Simulation summary

When L12 AuCu₃ (Pm3̄m, #221) (at 12 GPa) is calculated with DFT (PBEsol), the average DOS within approximately ±0.2 eV of the Fermi level is 0.262 states/eV per atom, the Voigt–Reuss–Hill shear modulus is 72.79 GPa, the VRH Young's modulus is 197.9 GPa, the c11 is 289.5 GPa, the c12 is 207.9 GPa and the c44 is 107.2 GPa. Experimentally, AuCu3 (L1_2, Pm-3m) at ambient pressure has a C12 of 135 GPa (single crystal, 298 K). Experimentally, AuCu3 (Pm-3m) at ambient pressure has a C44 of 66.3 GPa (single crystal). Experimentally, AuCu3 (fcc, Fm-3m) at ambient pressure has a Young's modulus of 114.74 GPa (polycrystal). Experimentally, AuCu3 (fcc, Pm-3m) at ambient pressure has a C11 of 190.7 GPa (single crystal, ordered). When LaCd2Ge2 (P-3m1) is calculated with WC, the average DOS within approximately ±0.2 eV of the Fermi level is 0.478 states/eV per atom. When zirconium monosulfide (P4/nmm, #129) (shear strain of +4.5% between the [100] and [001] directions) is calculated with GFN1-xTB (tight binding) (remark: doubtful: the cells may differ in a second way, such as a distortion that only some of them made, so their differences needn't come from the stated change), the average DOS within approximately ±0.2 eV of the Fermi level is 2.702 states/eV per atom, the average Fermi velocity is 0.757 10⁵ m/s, the strain energy is -19.01 meV/atom and the σ_shear is -2.031 GPa. We ran r2SCAN meta-GGA on Zn3Ga2 (R-3m) and found that its average DOS within approximately ±0.2 eV of the Fermi level is 0.332 states/eV per atom, its direction-averaged Drude plasma frequency is 10.29 eV, its intraband plasma frequency ωp (E ∥ ab) is 9.756 eV, its bare c-axis plasma frequency ωp,c is 11.29 eV, its (ρλ)_avg over directions is 6.949 10⁻¹⁶ Ω m² and its ab-plane ρ × λ is 7.516 10⁻¹⁶ Ω m².